Pd2Al in Pnma was studied in r2SCAN, where its Pd-4d N(EF) per eV per Pd atom equals 0.26 and its Al-3p N(EF) per eV per Al atom equals 0.40.
Within r2SCAN, Hf6AuSn in Pm-3 is found to have a Hf-5d N(EF) per eV per Hf atom of 0.58, an Au-5d N(EF) per eV per Au atom of 0.046, a Sn-5s N(EF) per eV per Sn atom of 0.021 and a Sn-5p N(EF) per eV per Sn atom of 0.14.
Within r2SCAN, Mg2Pt3Al2 in R-3m is found to have a Pt-5d N(EF) per eV per Pt atom of 0.12 and an Al-3p N(EF) per eV per Al atom of 0.28.
Sn4AuIr2 in R-3m, rhombohedral was studied in r2SCAN, where its Ir-5d N(EF) per eV per Ir atom equals 0.39, its Au-5d N(EF) per eV per Au atom equals 0.094, its Sn-5s N(EF) per eV per Sn atom equals 0.065 and its Sn-5p N(EF) per eV per Sn atom equals 0.30.
Sr3Cu2In7 in R-3m was studied in r2SCAN, where its Sr-4d N(EF) per eV per Sr atom equals 0.45, its Cu-3d N(EF) per eV per Cu atom equals 0.075, its In-5s N(EF) per eV per In atom equals 0.069 and its In-5p N(EF) per eV per In atom equals 0.37.
Pd3Ca2As in R-3m, rhombohedral was studied in r2SCAN, where its Ca-3d N(EF) per eV per Ca atom equals 0.31, its Pd-4d N(EF) per eV per Pd atom equals 0.18, its As-4s N(EF) per eV per As atom equals 0.14 and its As-4p N(EF) per eV per As atom equals 0.25.
Y5GeTe5 in C2/m was studied in r2SCAN+rVV10, where its Y-4d N(EF) per eV per Y atom equals 0.41, its Ge-4s N(EF) per eV per Ge atom equals 0.001, its Ge-4p N(EF) per eV per Ge atom equals 0.070, its Te-5s N(EF) per eV per Te atom equals 0.001 and its Te-5p N(EF) per eV per Te atom equals 0.040.
Y2PdSn6 in Cmmm was studied in r2SCAN, where its Y-4d N(EF) per eV per Y atom equals 0.44, its Pd-4d N(EF) per eV per Pd atom equals 0.099, its Sn-5s N(EF) per eV per Sn atom equals 0.033 and its Sn-5p N(EF) per eV per Sn atom equals 0.25.
Ce4AmN5 in I4/mmm was studied in r2SCAN, where its Ce-5d N(EF) per eV per Ce atom equals 0.27, its Ce-4f N(EF) per eV per Ce atom equals 1.40, its Am-6d N(EF) per eV per Am atom equals 0.19, its Am-5f N(EF) per eV per Am atom equals 1.07 and its N-2p N(EF) per eV per N atom equals 0.038.
Within r2SCAN+rVV10, Zr2RbSe6 in Immm, orthorhombic is found to have a Zr-4d N(EF) per eV per Zr atom of 0.043 and a Se-4p N(EF) per eV per Se atom of 0.086.
Within r2SCAN+rVV10, Bi2RhY in I4/mmm, tetragonal is found to have an Y-4d N(EF) per eV per Y atom of 0.54, a Rh-4d N(EF) per eV per Rh atom of 0.71, a Bi-6s N(EF) per eV per Bi atom of 0.024 and a Bi-6p N(EF) per eV per Bi atom of 0.37.
Within r2SCAN, AuAgScCa in F-43m, cubic is found to have a Ca-3d N(EF) per eV per Ca atom of 0.44, a Sc-3d N(EF) per eV per Sc atom of 1.20, an Ag-4d N(EF) per eV per Ag atom of 0.059 and an Au-5d N(EF) per eV per Au atom of 0.083.
ZnAg2Zr in F-43m, cubic was studied in r2SCAN, where its Zr-4d N(EF) per eV per Zr atom equals 1.09, its Ag-4d N(EF) per eV per Ag atom equals 0.062 and its Zn-3d N(EF) per eV per Zn atom equals 0.014.
Al5Rh6Ti in Cmmm, orthorhombic was studied in r2SCAN, where its Ti-3d N(EF) per eV per Ti atom equals 0.74, its Rh-4d N(EF) per eV per Rh atom equals 0.47 and its Al-3p N(EF) per eV per Al atom equals 0.18.
Bi2GaBa in P4/mmm, tetragonal was studied in r2SCAN+rVV10, where its Ba-5d N(EF) per eV per Ba atom equals 0.27, its Ga-4s N(EF) per eV per Ga atom equals 0.046, its Ga-4p N(EF) per eV per Ga atom equals 0.28, its Bi-6s N(EF) per eV per Bi atom equals 0.031 and its Bi-6p N(EF) per eV per Bi atom equals 0.44.
Within r2SCAN+U, TiZrAmEuO6 in F-43m, cubic is found to have a Eu-5d N(EF) per eV per Eu atom of 0.002, a Eu-4f N(EF) per eV per Eu atom of 0.73, an Am-6d N(EF) per eV per Am atom of 0.002, an Am-5f N(EF) per eV per Am atom of 0.37, a Zr-4d N(EF) per eV per Zr atom of 0.005 and a Ti-3d N(EF) per eV per Ti atom of 0.012.
SrNi2Sn in Pmma was studied in r2SCAN, where its Sr-4d N(EF) per eV per Sr atom equals 0.34, its Ni-3d N(EF) per eV per Ni atom equals 0.87, its Sn-5s N(EF) per eV per Sn atom equals 0.047 and its Sn-5p N(EF) per eV per Sn atom equals 0.70.
Within r2SCAN, Au4Ag5Pd in P4/mmm, tetragonal is found to have a Pd-4d N(EF) per eV per Pd atom of 0.48, an Ag-4d N(EF) per eV per Ag atom of 0.047 and an Au-5d N(EF) per eV per Au atom of 0.071.
MgRhAgIn in F-43m was studied in r2SCAN, where its Rh-4d N(EF) per eV per Rh atom equals 0.73, its Ag-4d N(EF) per eV per Ag atom equals 0.061, its In-5s N(EF) per eV per In atom equals 0.071 and its In-5p N(EF) per eV per In atom equals 0.52.
orthorhombic Cr2B was studied in r2SCAN, where its Cr-3d N(EF) per eV per Cr atom equals 0.62 and its B-2p N(EF) per eV per B atom equals 0.034.
Ga11Ca3 in Immm, orthorhombic was studied in r2SCAN, where its Ca-3d N(EF) per eV per Ca atom equals 0.30, its Ga-4s N(EF) per eV per Ga atom equals 0.082 and its Ga-4p N(EF) per eV per Ga atom equals 0.25.
Pd8Si2Se in C2/m, monoclinic was studied in r2SCAN, where its Pd-4d N(EF) per eV per Pd atom equals 0.23, its Si-3p N(EF) per eV per Si atom equals 0.28 and its Se-4p N(EF) per eV per Se atom equals 0.45.
Within r2SCAN+rVV10, La3SrBa4Te8 in R-3m, rhombohedral is found to have a Ba-5d N(EF) per eV per Ba atom of 0.52, a Sr-4d N(EF) per eV per Sr atom of 0.29, a La-5d N(EF) per eV per La atom of 1.05, a La-4f N(EF) per eV per La atom of 0.16, a Te-5s N(EF) per eV per Te atom of 0.002 and a Te-5p N(EF) per eV per Te atom of 0.051.
Within r2SCAN+U, RuCoLaO6 in P312, trigonal is found to have a La-5d N(EF) per eV per La atom of 0.071, a La-4f N(EF) per eV per La atom of 0.042, a Co-3d N(EF) per eV per Co atom of 0.44, a Ru-4d N(EF) per eV per Ru atom of 1.14 and an O-2p N(EF) per eV per O atom of 0.32.